With DFT-r2SCAN, we obtain for a neutral missing N atom in LiN₄Si₆ [Cc, No. 9] (N-rich limit) a defect formation energy of 4.3 eV.
Calculations on a neutral missing Te atom in Ba₂Te₆Y₃ [C2/m, No. 12] (Te-rich limit) with r2SCAN+rVV10 yield a defect formation energy of 4.5 eV.
With DFT-r2SCAN, we obtain for a neutral missing O atom in BNaO₅Te [Pna2₁, No. 33] (O-rich limit) a defect formation energy of 1.9 eV.
With DFT-r2SCAN, we obtain for a neutral O vacancy in Ru3Nb5O16 [P1] (O-rich) a defect formation energy of 4.3 eV.